Simulation summary

r2SCAN+rVV10 on rev-vdW-DF2 geometries gives an ordered monolayer of the amine C10H6F17N (R-NH2 → RNH2*, R = 1H,1H,2H,2H-perfluorodecyl) on clean TiN(100) (remark: not checked against measurements; a small difference, which magnifies errors) an incremental reaction energy per added molecule (2.80 → 3.20 nm⁻², negative if exothermic) of -2.3 eV and an incremental reaction energy per added molecule (3.20 → 3.74 nm⁻², negative if exothermic) of -1.4 eV.
r2SCAN on r2SCAN+rVV10 geometries predicts that a free-standing ZrO2 slab (parent phase: monoclinic P21/c, orientation: (-111), cation layers: 6) (unpassivated, 1 Sn on Zr sites per 44 Å² surface cell, dopants in the subsurface cation layer) (remark: not checked against measurements) has a solution energy (taking up rutile SnO2 and giving off monoclinic ZrO2) of 0.501 eV per Sn and a ΔE_vac(doped) − ΔE_vac(undoped) with ΔE_vac taken as dopant-side face minus far face of -0.01 eV.
r2SCAN-D4/SMD//B3LYP-D4 predicts that water-induced Si–O bond scission in aqueous Si(OSiH3)(OH)2-OH (a molecular model of SiO2) (extra explicit H2O: 3, medium: pure water, mechanism: associative) (remark: this method missed its lab check; the change with temperature is unreliable) has a log10 k (Eyring, per bond, k in s⁻¹, 80 °C, pure water) of 0.7 and a log10 k (Eyring, per bond, k in s⁻¹, 160 °C, pure water) of 1.1.
HSE06 hybrid DFT predicts that O_i near the SiO2/4H-SiC(11-20) interface (depth of 0.8 Å in amorphous SiO2 from interface 1, 2 Si neighbor(s) in charge state 0, 2 Si neighbor(s) in charge state -2) (remark: one site in one model; its rebonding leaves an atom further out short of a bond; its depth differs with its charge) has a M_tot (spin) for charge state -1 of 1 Bohr magnetons, a shortest bond length of the O atom, to Si, charge state -1 of 1.576 angstrom, an IAO charge on the oxygen atom (q = -1) of -0.92 e and a largest Hirshfeld atomic magnetic moment, on C, in charge state -1 of 0.58 Bohr magnetons.
DD-r2SCAN predicts that the phosphorus-vacancy pair (P_N–V_N) in hexagonal gallium nitride (total magnetization (μB): 0 for q = +3, 1 for q = +2) (remark: one charge is never the lowest (negative U); from an extrapolated curve; such barriers missed their lab check, and real ones can be far lower) has a classical electron capture barrier at charge +3 from the configuration coordinate diagram of 1.34 eV.
PBEsol ΔSCF on r2SCAN+rVV10 geometries gives a Ga atom (bonded to 3 C, and to As of the surface) of intact adsorbed GaEt3 on pristine GaAs(110) (adsorbate coverage of 0.74 per nm²) (remark: its lab check passed, but had no case like this; at best metastable, as a reacted form is lower) a Ga 2p3/2 chemical shift referenced to the substrate's own Ga 2p3/2 line of -0.90 eV.
LAK on r2SCAN geometries predicts that a Zn atom (bonded to 4 O; 2.60 Å from the defect) at interstitial H (charge -1; as a hydroxyl; nearest metals Ga at 2.3 Å, Zn at 2.4 Å, Zn at 2.6 Å, Zn at 2.7 Å and Zn at 3.0 Å) in amorphous Ga-Zn oxide (Ga:Zn = 1:2) (remark: such values missed their lab check; a learned potential made the glass; metals trap two of the electrons, and in HSE06 such forms are almost never as stable as charge +1; includes a lasting rearrangement of the glass) has a C_Q(⁶⁷Zn) of -27.0 MHz.
TASK gives near-interface oxygen vacancy in a-La2O3/a-SiO2 (4.9 Å from interface 2 in a-La2O3, coordinated by 4 La) (remark: one site in one model; the glass itself may hold the carrier; the same calculation in HSE06 missed its lab check) an E(+1/0) − EV, with EV of amorphous La2O3 of 4.11 eV.